Computed values

Formula	Case	Theory	¹⁴N isotropic hyperfine coupling constant [MHz]	¹⁴N anisotropic hyperfine constant b (A∥ = a + 2b) [MHz]	CQ(¹⁴N) [MHz]	Asymmetry parameter of the electric-field-gradient (EFG) tensor	Voronoi spin population of the atom [electrons]	s-projected spin magnetization within the atom's PAW sphere [electrons]
periclase (magnesium oxide)	vacancy-nitrogen pair (v_Mg–N_O), charge -2, spin 1/2, about C4v symmetry, nucleus: N with 5 Mg at 2.09 to 2.10 Å, part of the defect and with the most spin	HSE	21.3	37.4	6.74	0.00	0.847	0.018